Within DFT-PBE, orthorhombic Ca$_{3}$In$_{2}$As$_{4}$ (calcium indium arsenide) (space group No. 58) (+1.5% biaxial strain in the (010) plane) is found to have a theoretical direct gap E$_{g}$,dir of 0.161 eV.

Within GW (G₀W₀@PBE), trigonal Ca$_{2}$NH (space group No. 164) (-3% uniaxial strain along [0001], other dimensions held) is found to have a theoretical direct gap E$_{g}$,dir of 2.473 eV.

Within DFT-PBEsol, rhombohedral YZnPO (space group No. 166) (+0.8% biaxial strain in the (10-10) plane) is found to have a theoretical direct gap E$_{g}$,dir of 1.173 eV.

Al4TeSeS2 (space group P3m1, No. 156) ((0001)-plane biaxial strain: +1.5%) was studied in DFT-HSE06, where its theoretical direct gap E$_{g}$,dir equals 1.965 eV.

CsKPtF6 (space group F-43m) was studied in DFT (LDA), where its theoretical direct gap E$_{g}$,dir equals 2.612 eV.

Within DFT-HSE06, trigonal TiZrS$_{4}$ (titanium zirconium sulfide) (space group No. 164) is found to have a theoretical direct gap E$_{g}$,dir of 1.158 eV.

Within mBJ, Mg6S3Te2Se (space group P31m) (-0.5% biaxial strain in the (0001) plane) is found to have a theoretical direct gap E$_{g}$,dir of 3.137 eV.

A 2D form of GeBi$_{2}$Te$_{4}$ was studied in DFT-PBEsol, where its theoretical direct gap E$_{g}$,dir equals 0.677 eV.

Within LAK, Sc2PbZrO6 (space group R32) is found to have a theoretical direct gap E$_{g}$,dir of 2.930 eV.

Within DFT-PBE, cubic GeSiO$_{4}$ (space group No. 216) is found to have a theoretical direct gap E$_{g}$,dir of 4.069 eV.

Within DFT-PBEsol, Ge2ZrTiO6 (space group I4mm) (at 15 GPa) is found to have a theoretical direct gap E$_{g}$,dir of 2.096 eV.

hexagonal CO$_{2}$ (space group No. 181) was studied in HSE06@PBE, where its theoretical direct gap E$_{g}$,dir equals 8.777 eV.

ZrSn3S3Se5 (space group P3m1) was studied in HSE03, where its theoretical direct gap E$_{g}$,dir equals 1.374 eV.

Within HSE06@PBE, orthorhombic Na$_{2}$KS$_{3}$ (sodium potassium sulfide) (space group No. 38) (+0.75% uniaxial strain along [100]) is found to have a theoretical direct gap E$_{g}$,dir of 2.705 eV.

HfZr2TiO8 (space group Cm) (+2.25% uniaxial strain along [100]) was studied in RPBE, where its theoretical direct gap E$_{g}$,dir equals 3.079 eV.

orthorhombic IrHf$_{2}$NbO$_{8}$ (iridium hafnium niobium oxide) (space group No. 35) was studied in HSE06@PBE, where its theoretical direct gap E$_{g}$,dir equals 2.423 eV.